Simulation summary

* corundum (Al2O3), (C_Al + Zn_Al) complex, ground-state configuration in each charge state: HSE06 (remark: the supercell may bias an open shell's anisotropy; not checked against measurements) formation enthalpy change ΔH_f of the defect (q = -1, E_F = E_VBM) at -1.5% hydrostatic volumetric strain 119 meV, formation enthalpy change ΔH_f of the defect (q = -1, E_F = E_VBM) at +1.5% hydrostatic volumetric strain -127 meV, change in defect formation energy at -2% biaxial strain in the (001) plane for charge state -1, with the Fermi level at the VBM -74 meV, change in defect formation energy at +2% biaxial strain in the (001) plane for charge state -1, with the Fermi level at the VBM -226 meV, change in defect formation energy at -1% strain under uniaxial stress along [100] for charge state -1, most favorable orientation, Fermi level at the VBM -25 meV, change in defect formation energy at +1% strain under uniaxial stress along [100] for charge state -1, most favorable orientation, Fermi level at the VBM -45 meV
* the gas-phase protolysis Sn(CH3O)(CH3)3 + CH3OH → Sn(CH3O)2(CH3)2 + CH4: CCSD(T)//ωB97X-D3(BJ) molar reaction enthalpy Δ_rH at T = 298 K -56.7 kJ/mol
* HfZrO4 (Pc, monoclinic), (Sc_Hf + Sr_Hf) complex, ordered phase of the alloy, minimum-energy defect configuration at each q: HSE06 (remark: the pair may not be bound; not checked against measurements) lowest principal value of the defect elastic dipole, q = -3, Fermi energy at the valence-band maximum (expansion positive) 13.5 eV, middle eigenvalue of the elastic dipole tensor, charge state -3, E_F at the valence band maximum (positive for lattice expansion) 24.2 eV, P_max(q = -3, E_F = E_VBM), largest eigenvalue of the elastic dipole tensor (positive = expansion) 30.6 eV
* As on Si's site near the interface of pseudomorphic Si0.75Ge0.25 on Si(001), 2.1 Å into the Si0.75Ge0.25 from interface 1, at a site bonded to 4 Si, Fermi level at the VBM of Si0.75Ge0.25, against grey As and Si: HSE06 (remark: one site in one model; not checked against measurements) ΔH_f (q = +1) -0.23 eV
* a shorted capacitor of polar (Pca21) Hf0.5Zr0.5O2 (001) between RuAl(110) electrodes, 10 cation planes thick, ordered alloy, CsCl-type RuAl strained to fit the film, abrupt single-domain model, polarization counted from cubic fluorite: PBEsol on r²SCAN+rVV10 geometries (remark: the same calculation in HSE06 missed its lab check) conduction-band offset from the electrode Fermi level (P away from the interface) 1.38 eV, electron Schottky barrier height with polarization pointing toward the interface 1.42 eV, Schottky barrier for holes Φ_Bp (P away from the contact) 2.65 eV, hole barrier height for polarization directed toward the interface 2.61 eV
* CaSi2 (R-3m), interstitial O next to a vacancy of Ca, in a hole beside the vacant site: PBEsol (remark: not checked against measurements; probably only metastable against splitting into two defects) E_f − E_f,min for O sites, Ca-rich limit bounded by zero native defect formation energy 3.27 eV, E_f − E_f,min for O sites, Si-rich limit bounded by zero native defect formation energy 0.47 eV, ΔE_f relative to the most stable O site (midpoint chemical potentials) 1.87 eV
* atomistic model 3 of SiO2 on the (001) surface of silicon, Si vacancy with added 3 H (charge -1; 3.3 Å into the Si from the interface; nearest its centre are H at 1.1 Å, H at 1.1 Å and H at 1.1 Å) in a stack: PBEsol on HSE06 geometries (remark: atoms' shifts narrowly missed their lab check; one small model of the interface) initial-state O 1s binding energy shift due to the defect, for a single atom 4.2 Å from the defect centre -0.26 eV, initial-state O 1s binding energy shift due to the defect, for a single atom 4.5 Å from the defect centre -0.25 eV, defect-induced Si 2p core-level binding energy shift (initial-state approximation, mean of 2 atoms at 4.7 Å from the defect centre) -0.30 eV
* an As vacancy near the interface of pseudomorphic Al0.25Ga0.75As on GaAs(001), 3.5 Å into the GaAs from interface 1, at a site bonded to 4 Ga: HSE06 (remark: one site in one model; the defect moves or rebonds away from this site) net spin polarization N↑ − N↓ in charge state -3 0.00 Bohr magnetons, shortest distance between Ga atoms on opposite sides of the vacancy, charge state -3 2.41 Å
* Zn2SnO4 (P4122) with 6.25% of the O sites occupied by F (3.1×10²¹ cm⁻³), q = 0 dopants repeated periodically, site bonded to 3 Zn and 1 Sn, r2SCAN lattice constants of the undoped host, site point group 1, spin-orbit omitted: HSE06 on r²SCAN geometries (remark: not checked against measurements) calculated bandgap of the undoped material 3.228 eV
* cubic Cu (Fm-3m, cubic), atomic iodine adsorbed on the (111) surface, unreconstructed (557) slab with close-packed, square-faceted steps and 12.4 Å terraces, 1 I per 7.6 Å of step length, occupying a 3-fold fcc hollow at the step with 1 step-edge and 2 terrace Cu neighbors: PBEsol (remark: not checked against measurements) E − E(most stable terrace site) -0.10 eV
* β-Ga2O3 (010) surface without adsorbates, Br atom (bonded to 2 Ga of the surface) of reacted HBr (split into Br (on Ga) and H (on O)), areal coverage of 0.73 per square nanometer: HSE06 ΔSCF on r²SCAN+rVV10 geometries (remark: not checked against measurements; the surface is metastable, as it has a lower form; other products may be lower) Br 3d5/2 XPS chemical shift referenced to the Br atom bonded to H in the free HBr molecule -1.59 eV
* Ir at the bcc Mo Σ5 (310)[001] symmetric tilt GB, one segregated atom for every 0.78 nm² of boundary: r2SCAN (remark: not checked against measurements) E_seg^FS (substitutional site in bulk Mo → most stable site on either fracture surface, negative = bound) -1.13 eV
* rutile SnO2, Ni_Sn center, ground-state configuration in each charge state: DD-r²SCAN (remark: the spin is unsure; the supercell may bias an open shell's anisotropy; not checked against measurements) lowest principal value of the defect elastic dipole, q = -1, Fermi energy at the valence-band maximum (expansion positive) -8.0 eV, middle eigenvalue of the elastic dipole tensor, charge state -1, E_F at the valence band maximum (positive for lattice expansion) -6.2 eV, P_max(q = -1, E_F = E_VBM), largest eigenvalue of the elastic dipole tensor (positive = expansion) -5.6 eV
* hydroxylated monoclinic HfO2(-111), with 2.3 terminal OH and 2.3 bridging OH per nm², surface O atom (bonded to 2 Hf, and to C of the adsorbate; 0.9 Å below the adsorbate-free surface's top heavy atom) beside intact adsorbed CF2, coverage 0.76 per nm²: r²SCAN on r²SCAN+rVV10 geometries (remark: at best metastable, as a reacted form is lower; a bond of the surface opens) ground-state Bader charge of O -1.29 e, Bader charge on O in the core-hole state, including the charge of the hole -0.77 e
* polar orthorhombic ZrO2 (space group 29) with cation-site Ga at 6.25% and compensating O vacancies on 1.56% of the O sublattice, (001)-oriented film at -2% epitaxial strain, biaxial, one Zr30Ga2O63 special quasirandom structure, uniform switching through the t-phase: HSE06 on r²SCAN+rVV10 geometries calculated electronic band gap (at the transition state) 5.12 eV
* SnS-structured monolayer SnGeSeTe with Ge and Te uppermost and Sn and Se lowermost, in a form that is relaxed from a start with the two planes slid opposite ways, and the metals close together between the chalcogens, on the polar form's lattice: r²SCAN+rVV10 (remark: not checked against measurements) ΔE vs. the polar structure 70.12 meV per 4-atom cell
* threefold-coordinated Ge atom with one dangling bond and three Ge neighbours, near the interface between GeO2 and Ge(111), 0.9 Å into the Ge from interface 2, total charge 0, reaction: Ge• + H2 → Ge-H + H: r²SCAN+rVV10 (remark: one path at one site in one model; the released atom ends up bonded, not free; not checked against measurements) initial-state energy relative to the isolated neutral dangling bond and gas-phase H2 -0.02 eV, transition-state energy relative to the isolated neutral dangling bond and gas-phase H2 1.35 eV, ΔE_FS vs. DB⁰ + H2(g) 0.59 eV
* α-quartz SiO2 (P3221), B on Si's site next to Ge on Si's site, net spin 1 μB at charge 0 and 0 μB at charge -1: DD-r²SCAN acceptor ionization energy (-/0) 3.80 eV, E_c − ε(-/0) 6.78 eV
* hydroxylated m-ZrO2(001) surface at a bridging OH coverage of 7.5 nm⁻², band of the bend of OH bonded to two Zr (the 3rd highest in wavenumber of 4 such; 3 modes per cell) at the reacting site after the step O-H* + MoO2Cl2 → O-MoO2Cl* + HCl, slab model with a cell area of 1.1 nm²: rev-vdW-DF2 (remark: such values missed their lab check in r2SCAN+rVV10; the product may have lower forms) intensity-weighted band centre (harmonic) 728 cm^-1
* Re migration along the hcp Ru (10-11)[1-210] symmetric tilt GB: RPBE (remark: the same calculation in r2SCAN missed its lab check) diffusion barrier of the Re_RuV_Ru pair along [1-210] 1.84 eV, diffusion barrier of the Re_RuV_Ru pair along [10-1-2] 2.42 eV
* β-Si3N4(0001) with 6.0 F and 6.0 NH per nm², ligand transfer F* + Hacac → acac* + HF, which hands acac to a top Si atom (originally bonded to 3 N and 1 F), 1.50 nm² cell: transition-state theory on ωB97M-V//r²SCAN+rVV10 (remark: r2SCAN+rVV10 missed its lab check on barriers) log10 of the rate constant (s⁻¹) from the adsorbed state at 150 °C -10.9, log10 of the rate constant (s⁻¹) from the adsorbed state at 250 °C -6.4, log10 of the rate constant (s⁻¹) from the adsorbed state at 350 °C -3.3
* MoN (Pnma), Na on Mo's site: RPBE on r²SCAN geometries (remark: not checked against measurements; the perfect host can distort, which makes this less sure) dissolution energy of Na with elemental bulk Na and Mo as reference states 0.82 eV
* GaN, (Ca_Ga + F_i) complex, charge -2, atom: N with 3 Ga at 1.86 to 1.92 Å and 1 Ca at 2.29 Å, 2.3 Å from the defect: r²SCAN ΔSCF (remark: such values missed their lab check) N 1s core-level shift relative to the perfect crystal -1.96 eV, initial-state term of ΔE_B(N 1s) (defective minus perfect crystal) -2.11 eV, core-hole screening component of the nitrogen 1s XPS chemical shift vs. the defect-free crystal 0.15 eV
* reaction Ni(iPr-amd)* → Ni(CH3CH(CH3)NC(CH3)NC(CH3)CH3)* + H* on Al-terminated NiAl(100), iPr-amd: N,N'-diisopropylacetamidinate: r²SCAN+rVV10//rev-vdW-DF2 (remark: this method puts whole depositions too far uphill) reaction energy for separately adsorbed reactants and products -0.15 eV